Computed values

Nb8Co (space group I4/mmm), (100) surface, 4.8 Å film; PBEsol+DMFT; largest long-lived d-shell local moment in the paramagnetic state: 0.843 μ_B; maximum short-time (τ = 0) d-shell moment: 1.806 μ_B
YRh2GaSi (space group P4/nmm), (100)-oriented surface, film thickness 4.1 Å; PBEsol+DMFT; largest long-lived d-shell local moment in the paramagnetic state: 0.031 μ_B; maximum short-time (τ = 0) d-shell moment: 1.180 μ_B; ratio of the quasiparticle effective mass to the band mass: 1.037
θ-MnN; PBEsol+DMFT; largest long-lived d-shell local moment in the paramagnetic state: 3.715 μ_B; maximum short-time (τ = 0) d-shell moment: 3.891 μ_B
VMoP2 (space group P-3m1), (10-10)-oriented surface, film thickness 5.4 Å; PBEsol+DMFT; largest long-lived d-shell local moment in the paramagnetic state: 0.534 μ_B; maximum short-time (τ = 0) d-shell moment: 1.975 μ_B; ratio of the quasiparticle effective mass to the band mass: 1.401
MnBiS2Cl (space group Pnma), neutral S on the Bi site, 40-atom supercell; PBEsol+DMFT (remark: not the ground state); largest long-lived d-shell local moment in the paramagnetic state: 4.826 μ_B; maximum short-time (τ = 0) d-shell moment: 4.844 μ_B
L12 Fe3Ga, Ni-on-Ga substitution, sublattice concentration 1/8; PBEsol+DMFT; largest long-lived d-shell local moment in the paramagnetic state: 1.643 μ_B; maximum short-time (τ = 0) d-shell moment: 2.252 μ_B
alpha-V2O5 (space group Pmmn); PBEsol+DMFT; largest long-lived d-shell local moment in the paramagnetic state: 0.036 μ_B; maximum short-time (τ = 0) d-shell moment: 1.462 μ_B
L21 TiCo2Al, Nb-on-Al substitution, x_Nb = 25%; PBEsol+DMFT; largest long-lived d-shell local moment in the paramagnetic state: 0.421 μ_B; maximum short-time (τ = 0) d-shell moment: 1.736 μ_B
Cr2GaC (space group R-3m), neutral Cr vacancy defect, 28-atom supercell; PBEsol+DMFT; largest long-lived d-shell local moment in the paramagnetic state: 0.713 μ_B; maximum short-time (τ = 0) d-shell moment: 2.046 μ_B
MgRuO4 (space group Pnc2); PBEsol+DMFT; largest long-lived d-shell local moment in the paramagnetic state: 0.584 μ_B; maximum short-time (τ = 0) d-shell moment: 1.783 μ_B
MnFe3Ni2 (space group C2/m); PBEsol+DMFT; largest long-lived d-shell local moment in the paramagnetic state: 1.521 μ_B; maximum short-time (τ = 0) d-shell moment: 2.526 μ_B; ratio of the quasiparticle effective mass to the band mass: 2.962
V5Co8 (space group R-3m); PBEsol+DMFT; largest long-lived d-shell local moment in the paramagnetic state: 0.554 μ_B; maximum short-time (τ = 0) d-shell moment: 1.897 μ_B; ratio of the quasiparticle effective mass to the band mass: 1.585
Ti2TaNbC4 (space group R-3m), neutral Ta vacancy defect, 32-atom supercell; PBEsol+DMFT; largest long-lived d-shell local moment in the paramagnetic state: 0.042 μ_B; maximum short-time (τ = 0) d-shell moment: 1.642 μ_B
BaV3O8 (space group P21/m); PBEsol+DMFT; largest long-lived d-shell local moment in the paramagnetic state: 0.922 μ_B; maximum short-time (τ = 0) d-shell moment: 1.595 μ_B
RuNi5 (space group Pmmn), (010) surface, 3.7 Å film; PBEsol+DMFT; largest long-lived d-shell local moment in the paramagnetic state: 0.441 μ_B; maximum short-time (τ = 0) d-shell moment: 1.594 μ_B; ratio of the quasiparticle effective mass to the band mass: 2.495
Mg2MnGaN4 (space group Pmn21), neutral N vacancy defect (site 2 of 3), 32-atom supercell; PBEsol+DMFT; largest long-lived d-shell local moment in the paramagnetic state: 2.885 μ_B; maximum short-time (τ = 0) d-shell moment: 3.159 μ_B